Computed values

Sn$_4$PbTe$_5$ (I4/mmm) was studied in PBEsol, where its ΔE$_f$ equals -0.31 eV atom⁻¹.
Ca$_2$Pt$_2$Hg (Immm) was studied in PBEsol, where its electronic density of states near the Fermi level (within about 0.2 eV) equals 0.430 states/eV per atom, its VRH shear modulus G equals 30.39 GPa, its Hill-averaged Young's modulus equals 81.52 GPa, its ν$_{VRH}$ equals 0.341, its longitudinal wave speed c$_L$ in a polycrystal equals 3.510 km s⁻¹ and its transverse wave speed c$_T$ in a polycrystalline solid equals 1.722 km s⁻¹.
Within PBEsol+SOC, Gd2CN2O2 (P-3m1) (+1.5% biaxial strain in the (0001) plane, other dimensions held) is found to have a directional harmonic mean hole mass ⟨1/m$_h$*⟩⁻¹ of 2.986 mₑ, a maximum site-projected spin moment of 6.740 μ_B and a max. abs. orbital moment on a single atom of 0.016 μ_B.
SrMg$_5$Ge$_2$O (Cm) (on the lattice of SrMg5Sn2O) was studied in r2SCAN, where its calculated bandgap equals 0.00 eV.
Co2AuCuN (P4/mmm) was studied in WC (remark: not the ground state), where its electronic density of states near the Fermi level (within about 0.4 eV) equals 1.208 states/eV per atom, its maximum site-projected spin moment equals 0.490 μ_B, its magnetocrystalline anisotropy per atom (positive favours an easy axis over an easy plane) equals 0.041 meV atom⁻¹, its MAE per unit volume (positive for easy-axis anisotropy) equals 0.598 MJ/m³ and its element-resolved orbital moment for the most magnetic element equals 0.050 μ_B.
MgHg$_2$S$_3$ (Cc) was studied in PBEsol (remark: doubtful: it relaxed to a cell whose proportions differ from the given one's by over 8%), where its longitudinal wave speed c$_L$ in a polycrystal equals 3.687 km s⁻¹, its transverse wave speed c$_T$ in a polycrystalline solid equals 1.658 km s⁻¹ and its Debye temperature from elastic wave velocities equals 192.1 K.
MgCdCu3Ga (P63mc) was studied in PET-OMAD-S (machine-learned potential), where its ΔE$_f$ equals -0.18 eV atom⁻¹.
ThTeF$_2$ (Pmmn) was studied in SCAN (remark: doubtful), where its average electron effective mass equals 2.75 mₑ.
ZrNi$_3$Ge$_2$Si$_2$ (Pm) was studied in MS0, where its calculated bandgap equals 0.00 eV.
Within AM05, Rb$_3$KSr$_2$Pb$_2$ (Pm) is found to have a volume of 50.5 Å³ per atom.
Sr$_4$TeSe$_3$ (P4/mmm) was studied in SevenNet-0 (machine-learned potential), where its ΔE$_f$ equals -1.98 eV atom⁻¹.
Cs$_2$InCl$_5$ (P4/mmm) (+1% uniaxial strain along [100], other dimensions held) was studied in r2SCAN, where its calculated direct band gap equals 3.532 eV.
Zr$_2$CoNiSb$_2$ (P-4m2) (on the lattice of Zr2CoNiBi2) was studied in HSE06, where its electronic density of states near the Fermi level (within about 0.2 eV) equals 0.320 states/eV per atom.
DyAgSe$_2$ (R-3m) was studied in AM05+U (remark: doubtful: the run may have ended in a false, metastable or unconverged electronic or spin state), where its magnetization M equals 1.21 Bohr magnetons per atom.
Within PET-OMat-S (machine-learned potential), Fe$_2$Co$_3$Ga (Cmmm) is found to have a volume of 11.7 Å³ per atom.
Within LDA, Si2CGe (Cmm2) (+3% uniaxial strain along [001], other dimensions held) is found to have a calculated bandgap of 0.00 eV.
BaSe$_2$Mo$_2$O$_{11}$ (Cmc2$_1$) (+2.25% biaxial strain in the (010) plane) was studied in PBEsol, where its strain energy E$_s$ equals 4.506 meV atom⁻¹ and its mean in-plane stress (negative in compression) equals 2.227 GPa.
Within HSEsol, Au$_4$CuBi$_4$ (I-42m) is found to have an electronic density of states near the Fermi level (within about 0.2 eV) of 0.400 states/eV per atom.
Within r2SCAN, KYCl2Br2 (R3m) is found to have a calculated bandgap of 4.55 eV.
Zr$_3$TaSi$_2$ (P-3m1) was studied in HSE06 (remark: doubtful: it includes the strain energy of another functional's geometry), where its ΔE$_f$ equals -0.56 eV atom⁻¹.
Within SevenNet-0 (machine-learned potential), Cs$_2$NaNbOF$_5$ (I4mm) is found to have a VRH shear modulus G of 16.62 GPa, a Hill-averaged Young's modulus of 43.44 GPa, an elastic modulus C$_{11}$ of 59.49 GPa, an elastic modulus C$_{12}$ of 23.00 GPa, an elastic modulus C$_{13}$ of 28.23 GPa and an elastic modulus C$_{33}$ of 59.07 GPa.
CsPdC$_2$N$_2$Br (I4/mmm) (at 4 GPa) was studied in r2SCAN0, where its calculated direct band gap equals 3.246 eV.
Ti3C2Si (P63/mmc) (+3% biaxial strain in the (10-10) plane) was studied in BLYP, where its electronic density of states near the Fermi level (within about 0.4 eV) equals 0.352 states/eV per atom.
Co$_2$NiO$_3$ (P-3m1) was studied in HSE06 (remark: not the ground state), where its magnetization M equals 1.33 Bohr magnetons per atom.